First-principles data

According to a calculation of masses (PBEsol's bands fitted to HSE06's, with spin-orbit coupling), Ag2AlInTe4 in I-4, No. 82 (carriers: electrons) has a smallest principal electron effective mass (HSE06) of 0.13 mₑ, a maximum eigenvalue of the electron effective mass tensor at the HSE06 level of 0.13 mₑ, a HSE06 electron DOS mass of 0.12 mₑ, an assured DOS mass m_d* for electrons from HSE06 of 0.12 mₑ, a HSE06 Fermi surface complexity factor for electrons of 0.9 and an assured Fermi surface complexity factor for electrons from HSE06 of 0.9.
According to a calculation of masses (PBEsol's bands fitted to HSE06's, without spin-orbit coupling), Ca2HfS4 in Cmmm (carriers: electrons) has a smallest principal electron effective mass (HSE06) of 0.25 mₑ, a maximum eigenvalue of the electron effective mass tensor at the HSE06 level of 2.00 mₑ, a HSE06 electron DOS mass of 0.74 mₑ, an assured DOS mass m_d* for electrons from HSE06 of 0.73 mₑ, a HSE06 Fermi surface complexity factor for electrons of 1.7 and an assured Fermi surface complexity factor for electrons from HSE06 of 1.6.
At the a calculation of masses (PBEsol's bands fitted to HSE06's, with spin-orbit coupling) level, CaI3Na in R3c, No. 161 (carriers: electrons) shows a smallest principal electron effective mass (HSE06) of 0.37 mₑ, a maximum eigenvalue of the electron effective mass tensor at the HSE06 level of 0.40 mₑ, a HSE06 electron DOS mass of 0.40 mₑ, an assured DOS mass m_d* for electrons from HSE06 of 0.30 mₑ, a HSE06 Fermi surface complexity factor for electrons of 1.1 and an assured Fermi surface complexity factor for electrons from HSE06 of 1.0.
According to a calculation of masses (PBEsol's bands fitted to HSE06's, without spin-orbit coupling), petedunnite (CaO6Si2Zn) in C2/c, No. 15 (carriers: electrons) has a smallest principal electron effective mass (HSE06) of 0.41 mₑ, a maximum eigenvalue of the electron effective mass tensor at the HSE06 level of 0.43 mₑ, a HSE06 electron DOS mass of 0.41 mₑ, an assured DOS mass m_d* for electrons from HSE06 of 0.41 mₑ, a HSE06 Fermi surface complexity factor for electrons of 1.0 and an assured Fermi surface complexity factor for electrons from HSE06 of 1.0.
At the a calculation of masses (PBEsol's bands fitted to HSE06's, with spin-orbit coupling) level, RbICl2 in R-3m (carriers: both) shows a smallest principal electron effective mass (HSE06) of 0.50 mₑ, a maximum eigenvalue of the electron effective mass tensor at the HSE06 level of 2.12 mₑ, a HSE06 electron DOS mass of 1.89 mₑ, an assured DOS mass m_d* for electrons from HSE06 of 1.89 mₑ, a HSE06 Fermi surface complexity factor for electrons of 2.5 and an assured Fermi surface complexity factor for electrons from HSE06 of 2.5.